Computed values

| Formula | Symmetry | Case | Theory | Remark | C<sub>Q</sub>(⁹¹Zr) [MHz] |
|---|---|---|---|---|---|
| baddeleyite (zirconia) | - | Nb<sub>Zr</sub>–V<sub>O</sub>, charge -1, spin 1, on the O site with 4 Zr at a mean 2.21 Å, about C1 symmetry, nucleus: Zr with 7 O at 2.05 to 2.29 Å, 3.43 Å from the atom with the most spin | r²SCAN on HSE06 geometries | not checked against measurements | -19.8 |
| HfZrO4 | Pc | W on Hf's site next to a vacancy of O, polar orthorhombic phase, Hf and Zr in alternate (001) planes, charge +1, spin 1/2, on the O site with 2 Hf and 2 Zr at a mean 2.19 Å, about C1 symmetry, nucleus: Zr with 7 O at 2.02 to 2.27 Å, 3.44 Å from the atom with the most spin | PBEsol on HSE06 geometries | not checked against measurements; the sign means little, as η is near 1 | -20.1 |